DFT (PBEsol) run on Pd2Co in Immm, #71, +2.25% (001) biaxial strain, out-of-plane dimension fixed finished: magnetization M = 0.89 μB per atom
DFT (r2SCAN) run on InFe6Ge in P4/mmm, #123, shear strain of +3% between the [110] and [001] directions finished: magnetization M = 1.86 μB per atom
SOGGA run on CoIr4Ta3 in P4/mmm, #123, lattice fixed to that of Ta3Ir4Al finished: magnetization M = 0.31 μB per atom
DFT (LDA) run on NiCaO2 in P4/mmm, #123 finished: magnetization M = 0.13 μB per atom
DFT (r2SCAN) run on FeMnPtPd2Ni3 in Pm, at 1.5 GPa finished: magnetization M = 1.25 μB per atom
OFR2 run on Sn4ZnFe2 in R-3m, #166 (remark: not the ground state) finished: magnetization M = 0.58 μB per atom
HISS run on ZnPt2Fe in Pmmm, #47, parallel spins finished: magnetization M = 0.92 μB per atom
r²SCAN+SOC run on GaMnRh2 in P4/mmm finished: magnetization M = 1.10 μB per atom
hybrid DFT (HSE06) run on Ni3Co2Mn2 in Cmmm, #65 (remark: not the ground state) finished: magnetization M = 1.94 μB per atom
DFT (LDA) run on LiAuMn in I4mm, #107, lattice fixed to that of MnAuAg finished: magnetization M = 1.36 μB per atom
DFT (PBEsol) run on Mn3Si4 in I4/mmm, spins alternating (110) planes finished: magnetization M = 0.00 μB per atom
DFT (r2SCAN) run on LaIrBiO6 in P-31c finished: magnetization M = 0.11 μB per atom
HISS run on Mn2Ba2O5 in P4/mmm, #123 (remark: not the ground state) finished: magnetization M = 0.89 μB per atom
PBEsol+SOC run on CoCuRbTe2 in I-4m2, #119 finished: magnetization M = 0.48 μB per atom
v2-sregTM run on MnGeSe4 in P2/m, #10, spin-polarized, FM finished: magnetization M = 0.46 μB per atom
WC run on NiPtCo2Fe6 in P4mm, #99 finished: magnetization M = 2.03 μB per atom
DFT (r2SCAN) run on CoCu11 in C2/m, +4.5% biaxial strain in the (010) plane, other dimensions held finished: magnetization M = 0.16 μB per atom
hybrid DFT (HSE06) run on GaCo6Fe5 in Cmmm, #65 finished: magnetization M = 2.08 μB per atom
BEEF-vdW run on NiMn7N2 in P4/mmm, #123, lattice fixed to that of Mn7PdN2 (remark: doubtful) finished: magnetization M = 0.71 μB per atom
DFT (PBEsol) run on CoBaO2 in Cmme, #67, biaxial ε_∥ = -0.75%, (010) plane finished: magnetization M = 0.00 μB per atom
DFT (PBEsol) run on Ni9Ir2Cr in P4/mmm, #123 finished: magnetization M = 0.19 μB per atom
rSCAN run on NbFeBiSrO6 in R3, #146, biaxial ε_∥ = -2.25%, (0001) plane finished: magnetization M = 0.40 μB per atom
PBEsol+SOC run on CrPt5 in P4/mmm (remark: doubtful: the run may have ended in a false, metastable or unconverged electronic or spin state) finished: magnetization M = 0.07 μB per atom
MS-PBEl run on FeO (ferrous oxide) in P63/mmc, #194, ↑↑↓ spin order finished: magnetization M = 0.66 μB per atom
DFT (PBEsol) run on IrRuCa2O6 in C2/m, #12 finished: magnetization M = 0.05 μB per atom
DFT (r2SCAN) run on RhIrMn3Se8 in Cm, #8 (remark: not the ground state) finished: magnetization M = 0.85 μB per atom
WC run on NiB2O4 (nickel metaborate) in C2/c, #15, spin spiral, turn angle 90° finished: magnetization M = 0.00 μB per atom
DFT (PBEsol) run on Co2B (dicobalt boride) in I4/mcm, #140, at 7.5 GPa finished: magnetization M = 0.56 μB per atom; vs experimental value: Co2B (I4/mcm) at ambient pressure: saturation moment per atom 0.507 μB (printed per 3d atom)
vdW-DF-cx run on CoLa2CaO6 in R-3, #148 finished: magnetization M = 0.10 μB per atom
r²SCAN+D3(BJ) run on C10H24Cu2N4O8 in P-1, #2, at 4 GPa (remark: not the ground state) finished: magnetization M = 0.04 μB per atom
hybrid DFT (HSE06) run on Ni5Al4Ru in P3m1, #156, lattice fixed to that of RuCo4Ni5 finished: magnetization M = 0.31 μB per atom
DFT (r2SCAN) run on MnNaPO5 in P-1, #2 finished: magnetization M = 0.00 μB per atom